{"formula": "Fe3In intermetallic", "sg": "P63/mmc", "xc": "DFT-r2SCAN", "remark": "doubtful: two programs disagree under PBEsol", "separation of the closest pair of atoms [Å]": 2.464}
{"formula": "LaCoC (lanthanum cobalt carbide)", "sg": "P21/c", "xc": "DFT-r2SCAN", "separation of the closest pair of atoms [Å]": 1.881}
{"formula": "CrP2 (chromium diphosphide)", "sg": "C2/m", "xc": "DFT-r2SCAN", "separation of the closest pair of atoms [Å]": 2.176}
{"formula": "CoSe2 (cobalt diselenide)", "sg": "C2/m", "xc": "DFT-r2SCAN", "separation of the closest pair of atoms [Å]": 2.332}
{"formula": "Ga2V2O7 (gallium vanadium oxide)", "sg": "C2/m", "xc": "DFT-r2SCAN", "separation of the closest pair of atoms [Å]": 1.719}
{"formula": "Pt5PdCu6 intermetallic", "sg": "P2/m", "xc": "DFT-r2SCAN", "separation of the closest pair of atoms [Å]": 2.619}
{"formula": "Pd2Au3In2", "sg": "C2/m", "xc": "DFT-r2SCAN", "separation of the closest pair of atoms [Å]": 2.776}
{"formula": "Zr2Ti3Ge4 (zirconium titanium germanide)", "sg": "P21/c", "xc": "DFT-r2SCAN", "separation of the closest pair of atoms [Å]": 2.538}
{"formula": "Zr3Zn4In2 intermetallic", "sg": "C2/m", "xc": "DFT-r2SCAN", "separation of the closest pair of atoms [Å]": 2.446}
{"formula": "Bi5Sb7", "sg": "Cm", "xc": "DFT-r2SCAN", "separation of the closest pair of atoms [Å]": 2.907}
{"formula": "Nb3HfC2N2", "sg": "Cm", "xc": "DFT-r2SCAN", "separation of the closest pair of atoms [Å]": 2.197}
{"formula": "HfNi2Te3", "sg": "C2/m", "xc": "DFT-r2SCAN", "separation of the closest pair of atoms [Å]": 2.516}
{"formula": "Ag2AuGaF6", "sg": "C2/m", "xc": "DFT-HSE06", "separation of the closest pair of atoms [Å]": 1.871}
{"formula": "Mg2CdO3 (magnesium cadmium oxide)", "sg": "Cc", "xc": "DFT-HSE06", "separation of the closest pair of atoms [Å]": 1.960}
{"formula": "CaGaI3", "sg": "C2/m", "xc": "DFT-r2SCAN", "separation of the closest pair of atoms [Å]": 3.124}
{"formula": "Nb6CP2", "sg": "C2/m", "xc": "DFT-r2SCAN", "separation of the closest pair of atoms [Å]": 2.200}
{"formula": "CdHgZn3Te5", "sg": "Cm", "xc": "DFT-HSE06", "separation of the closest pair of atoms [Å]": 2.661}
{"formula": "HgGeSe", "sg": "P21/m", "xc": "DFT-PBEsol", "separation of the closest pair of atoms [Å]": 2.589}
{"formula": "YSc5S6 (yttrium scandium sulfide)", "sg": "C2/m", "xc": "DFT-r2SCAN", "separation of the closest pair of atoms [Å]": 2.571}
{"formula": "MnCo4Ni8 intermetallic", "sg": "C2/m", "xc": "DFT-r2SCAN", "separation of the closest pair of atoms [Å]": 2.436}
{"formula": "Ti3Nb2C4", "sg": "C2/m", "xc": "DFT-r2SCAN", "separation of the closest pair of atoms [Å]": 2.095}
{"formula": "AuCsClF2", "sg": "C2/m", "xc": "DFT-r2SCAN", "separation of the closest pair of atoms [Å]": 1.936}
{"formula": "HgLi2HF6", "sg": "C2/m", "xc": "DFT-r2SCAN", "separation of the closest pair of atoms [Å]": 1.133}
{"formula": "BaSiSe3", "sg": "C2/m", "xc": "DFT-HSE06", "separation of the closest pair of atoms [Å]": 2.220}
{"formula": "SnNaF2Br", "sg": "P21/m", "xc": "DFT-PBEsol", "separation of the closest pair of atoms [Å]": 2.116}
{"formula": "SbGaS2Te", "sg": "Cc", "xc": "DFT-PBEsol", "separation of the closest pair of atoms [Å]": 2.262}
{"formula": "MoNaO3F", "sg": "P21/m", "xc": "DFT-r2SCAN", "separation of the closest pair of atoms [Å]": 1.697}
{"formula": "Al4GaP4As", "sg": "Cm", "xc": "DFT-HSE06", "separation of the closest pair of atoms [Å]": 2.364}
{"formula": "Ga5P2As2Sb", "sg": "C2", "xc": "DFT-PBEsol", "separation of the closest pair of atoms [Å]": 2.360}
{"formula": "CoIn2 intermetallic", "sg": "Fddd", "case": "(100) slab, thickness t = 7.7 Å", "xc": "DFT-r2SCAN", "remark": "doubtful: the cells may differ in a second way, such as a distortion that only some of them made, so their differences needn't come from the stated change", "separation of the closest pair of atoms [Å]": 2.343}
{"formula": "CeCoC2 (cerium cobalt carbide)", "sg": "Cc", "xc": "DFT-r2SCAN", "separation of the closest pair of atoms [Å]": 1.392}
{"formula": "Ag2GeS3", "sg": "Cc", "xc": "DFT-r2SCAN", "separation of the closest pair of atoms [Å]": 2.174}